{"formula": "AlN(10-10), with one NH2 on each top Al and one H on each top N", "case": "band of the Al-N stretch of NH2 bonded to Al (2 modes per cell) at the reacting site before the step N-H* + SiMe3(NMe2) → N-SiMe3* + HNMe2, 0.9 nm² cell", "xc": "rev-vdW-DF2", "harmonic freq. (intensity-weighted avg.) [cm⁻¹]": 707}
{"formula": "antipolar orthorhombic (Pbca) ZrO2 with Ge on 6.25% of the cation sites and Ti on 6.25% of the cation sites", "case": "stress-free, one quasi-random Zr28Ge2Ti2O64 cell", "xc": "PBEsol", "remark": "not checked against measurements", "theoretical E_gap (counting any defect levels) [eV]": 2.85}
{"formula": "α-cristobalite SiO2(101) slab terminated by 2.4 Me3SiO and 2.4 OH groups per nm² of surface", "case": "C atom (in a molecule with no bond to the surface; bonded to 3 H and C) of intact adsorbed BuNH2, coverage 0.61 per nm²", "xc": "r2SCAN on r2SCAN+rVV10 geometries", "remark": "one of several forms of this termination", "ground-state Bader charge of C [e]": -0.01, "final-state partial charge on C from Bader analysis, including the charge of the core hole [e]": -1.12, "Bader electrons gained by the adsorbate upon core-hole creation (overestimates the charge transfer)": 0.05}
{"formula": "solid Re(C5H4NO)(CO)4 (C5H4NO has SMILES [O-]C=C1C=CC=N1)", "case": "molecular crystal, space group P21/c, 4 formula units per primitive cell", "xc": "PBE0-D4//rev-vdW-DF2", "remark": "the same calculation in rev-vdW-DF2 missed its lab check on differences between like compounds; melting and decomposition are ignored; this method overstates metal-organics' vapor pressures, on average over tenfold; a free molecule wasn't fully relaxed", "vapour pressure at 0 °C expressed as log₁₀(p/Pa)": -1.1, "vapour pressure at 25 °C expressed as log₁₀(p/Pa)": 0.4, "vapour pressure at 50 °C expressed as log₁₀(p/Pa)": 1.6, "vapour pressure at 100 °C expressed as log₁₀(p/Pa)": 3.5, "T_subl at p_sat = 1 Torr [K]": 335}
{"formula": "intermediate IM2 in the attack of H3PO4 on SiF3-OSi(OH)3 (a molecular model of SiO2) leading to Si–O cleavage in water", "case": "6 further explicit waters, etchant at 1 mol/L, associative path; at this point: adduct", "xc": "B3LYP-D4/C-PCM", "Si(central)–O(leaving) bond length [Å]": 1.697}
{"formula": "amorphous In-Ga oxide (In:Ga = 2:1)", "case": "O atom (bonded to 3 In and 1 Ga; 3.79 Å from the defect) (the higher in coupling of 2 such) at interstitial H (charge +1; as a hydroxyl; nearest metals In at 2.5 Å, In at 2.6 Å, In at 2.8 Å, Ga at 2.8 Å and In at 3.1 Å)", "xc": "HSE06 on r2SCAN geometries", "remark": "such values missed their lab check; a learned potential made the glass", "C_Q (e²qQ/h) of ¹⁷O [MHz]": 4.50}
{"formula": "thermal ALD of Ti5Si3 on Si/Ti-terminated Ti5Si3(0001) from Ti(N(CH3)2)4, then SiH3CH3", "case": "doses: 10 Pa for 2 s then 100 Pa for 10 s, with 5 s purges", "xc": "a mean-field microkinetic model on r2SCAN+rVV10//rev-vdW-DF2 (worse than guessing on published processes)", "remark": "this model missed its lab check; the model has no sink for the precursor's carbon, so any that stays limits growth; saturation is unsure, as dense layers rebuild the surface; no growth of Ti5Si3, with solid SiC favoured; that may be false, as this functional puts deposition too far uphill", "net Si GPC at 300 °C [atoms/nm²]": 0.00, "net Ti GPC at 300 °C [atoms/nm²]": 0.00, "net Si GPC at 400 °C [atoms/nm²]": 0.00, "net Ti GPC at 400 °C [atoms/nm²]": 0.00}
{"formula": "3C-GaP", "case": "complex of a Cd-for-Ga substitution and a Zn-for-Ga substitution, charge -1, spin 1/2, about Cs symmetry, nucleus: Ga with 4 P at 2.31 to 2.37 Å, 2.31 Å from the atom with the most spin, mean of 2 alike", "xc": "DD-PBE0 on HSE06 geometries", "local spin population from Voronoi analysis [electrons]": 0.001}
{"formula": "amorphous Ga-Zn oxide (Ga:Zn = 1:1)", "case": "O atom (neighbours Ga at 1.86 Å (which has 4 O), Ga at 1.89 Å (4 O), Zn at 1.96 Å (4 O); 3.16 Å from the defect) at an O vacancy (charge +2; the missing O was bonded to 2 Ga and 1 Zn; nearest metals Zn at 2.7 Å, Ga at 2.7 Å, Ga at 3.1 Å, Zn at 3.7 Å and Ga at 3.8 Å), 1 eV broadening, energy scale calibrated to ZnO's measured peak", "xc": "r2SCAN with a full core hole", "remark": "such values missed their lab check; a learned potential made the glass", "O K-edge XANES onset energy at σ = 0.25 Mb [eV]": 532.32, "centroid energy of the O K-edge absorption spectrum between 528 and 548 eV [eV]": 538.45, "O K-edge NEXAFS peak position (1st of 4) [eV]": 533.8, "energy of the 2nd of 4 maxima in the oxygen K-edge X-ray absorption spectrum [eV]": 535.7, "O K-edge XAS peak energy E_peak (3rd of 4) [eV]": 540.2, "energy of the 4th of 4 peaks in the oxygen K-edge X-ray absorption spectrum [eV]": 542.8}
{"formula": "non-crystalline In-Zn oxide of metal composition In:Zn = 1:3", "case": "O atom (bonded to 1 In and 2 Zn; 1.99 Å from the defect) at interstitial H (charge -1; as a hydroxyl; nearest metals Zn at 2.4 Å, Zn at 2.9 Å, In at 2.9 Å, Zn at 2.9 Å and In at 3.0 Å)", "xc": "r²SCAN", "remark": "such values missed their lab check; a learned potential made the glass; it may ionize in a larger cell; metals trap two of the electrons, and in HSE06 such forms are almost never as stable as charge +1; includes a lasting rearrangement of the glass", "C_Q (e²qQ/h) of ¹⁷O [MHz]": 3.94, "quadrupolar asymmetry parameter η_Q": 0.67}
{"formula": "antipolar orthorhombic Pbca ZrO2 with 3.12% uncompensated O vacancies on the O sites", "case": "clamped to the polar phase's (111) plane at 0% biaxial strain, in its own lowest orientation, Zr32O62 cell", "xc": "HSE06 on r2SCAN+rVV10 geometries", "remark": "not checked against measurements", "theoretical E_gap (counting any defect levels) [eV]": 1.93}
{"formula": "Rh_2 on F-terminated TiN(111), F filling every site of the next N layer", "case": "lowest form found, including any reaction with the surface", "xc": "r2SCAN+rVV10", "remark": "this method missed its lab check; it reacts with the surface, and a lower structure may well be missing; an idealized termination", "energy gain per atom on clustering of isolated adatoms (positive if clustering is favorable) [eV]": 0.75}
{"formula": "a bilayer of H-WSTe (S-W-Te from the bottom) on H-WSTe (Te-W-S from the bottom) sliding from AbA BaB to AbA CbC stacking", "case": "sites lettered from the bottom, anions in capitals", "xc": "r2SCAN+rVV10", "remark": "not checked against measurements", "lattice parameter fixed to that of the isolated monolayer [Å]": 3.350, "magnitude of the electrostatic potential step across a lone H-WSTe layer on this lattice [V]": 1.459, "interlayer binding energy for AbA BaB stacking [meV/Å²]": 21.59, "sliding energy barrier from AbA BaB stacking [meV per unit cell]": 15.40, "sliding energy barrier per unit area from AbA BaB stacking [meV/Å²]": 1.584, "energy barrier E_b for sliding away from the AbA CbC registry [meV per unit cell]": 14.29}
{"formula": "intact Si–N bond near the interface between Si3N4 and Si(001)", "case": "1.8 Å into the amorphous Si3N4 from interface 1, total charge 0, reaction: among the atoms of Si-N + H2O, a step that breaks Si-N and O-H and forms Si-O and N-H", "xc": "r²SCAN", "remark": "one path at one site in one model; a more direct path may be much lower; not checked against measurements", "forward activation energy [eV]": 1.28, "backward barrier [eV]": 1.50}
{"formula": "a-In–Ga–Zn–O with cation ratio In:Ga:Zn = 1:4:1", "case": "Ga atom (bonded to 5 O; 2.53 Å from the defect) at interstitial H (charge +1; as a hydroxyl; nearest metals Ga at 2.5 Å, Ga at 2.6 Å, Ga at 2.6 Å, Ga at 3.1 Å and Ga at 3.2 Å)", "xc": "r²SCAN", "remark": "not checked against measurements; a learned potential made the glass; without the cell's charged background, about 0.2 eV higher per unit of positive charge; with the core hole its sign may differ", "initial-state contribution to the Ga 1s binding energy shift from the average over Ga atoms in the defect-free film [eV]": 0.32, "initial-state Ga 1s core-level binding energy shift relative to the same atom in the defect-free structure [eV]": 0.16}
{"formula": "4H-SiC", "case": "complex of a C-on-Si antisite and a Cl-for-C substitution, on the hexagonal site of C and the quasi-cubic site of Si, net spin 0 μB at charge +3 and 1 μB at charge +2, in a metastable form at charge +2", "xc": "HISS", "remark": "such values missed their lab check", "Franck–Condon relaxation energy in charge state +3 after a vertical transition from charge state +2 [eV]": 0.43, "Huang–Rhys factor in charge state +3, starting from the geometry of charge state +2": 5.1, "ħω_eff, charge state q = +3, along the +3/+2 configuration coordinate [meV]": 80, "Franck–Condon relaxation energy in charge state +2 after a vertical transition from charge state +3 [eV]": 0.40, "Huang–Rhys factor in charge state +2, starting from the geometry of charge state +3": 4.9, "ħω_eff, charge state q = +2, along the +3/+2 configuration coordinate [meV]": 76}